First-principles data

HSE06 at r²SCAN's lattice predicts that N on Si's site in beta-Si3N4 (P63/m) (charge -3, C1 symmetry) (remark: further local modes may be missing) has a d_min(N–N) at the defect of 1.475 angstrom.
PBEsol at r²SCAN's lattice gives a N substitutional on O adjacent to a N substitutional on O (N_O–N_O) in α-Al2O3 (R-3c) (charge +2, C1 symmetry) a length of the defect's N-N bond of 1.297 angstrom.
RPBE at r²SCAN's lattice gives a N substitutional on O adjacent to a N substitutional on O (N_O–N_O) in B4 ZnO (charge +2, C1 symmetry) (remark: the structure may be metastable in r2SCAN; the structure changed as it relaxed) a length of the defect's N-N bond of 1.126 angstrom.
r²SCAN+rVV10 gives an N atom (bonded to N and O, and to Ru of the surface) of intact adsorbed N2O on bare Ru(0001) (coverage 0.99 per nm²) (remark: at best metastable, as a reacted form is lower) a bond length d(N-N) of 1.36 angstrom, a bond length d(N-O) of 1.37 angstrom, an adsorbate–surface N–Ru bond length of 2.13 angstrom and a height above the topmost non-hydrogen atom of the adsorbate-free surface of 2.0 angstrom.
r²SCAN+rVV10 predicts that an N atom (bonded to N, and to 3 Mo of the surface; one of 2 alike) of intact adsorbed N2 on bare Mo(110) slab (coverage 0.89 per nm²) has a bond length d(N-N) of 1.31 angstrom, a shortest N–Mo bond length to the surface of 2.06 angstrom, a largest N(adsorbate)–Mo(surface) bond distance of 2.19 angstrom and a height above the topmost non-hydrogen atom of the adsorbate-free surface of 1.3 angstrom.
r²SCAN+rVV10 gives an N atom (bonded to N, and to Si and Co of the surface) of intact adsorbed N2O on CoSi2(111) (bare, Si-Co-Si termination) (coverage 0.91 per nm²) (remark: at best metastable, as a reacted form is lower) a bond length d(N-N) of 1.25 angstrom, an adsorbate–surface N–Si bond length of 1.81 angstrom, an adsorbate–surface N–Co bond length of 1.88 angstrom and a height above the topmost non-hydrogen atom of the adsorbate-free surface of 1.0 angstrom.